Calculated properties

HfRh6Si4 [#187], Co at the Rh position (5-fold site), substitution level 1/18 by DFT-LDA (remark: doubtful: it includes the strain energy of another functional's geometry) → substitution energy 0.5 eV
Au3SnSb2 [#139], (100) facet, 4.0 Å thick layer by r2SCAN meta-GGA → work function 4.5 eV
Ti6GaSn2 [#157], neutral Sn self-interstitial, supercell size: 27 atoms by r2SCAN meta-GGA → density of states within about 0.4 eV of the Fermi level 0.862 states/eV per atom
ScZrBi [#129], (001) facet, 7.9 Å thick layer by HSE06 hybrid DFT → density of states within about 0.2 eV of the Fermi level 0.533 states/eV per atom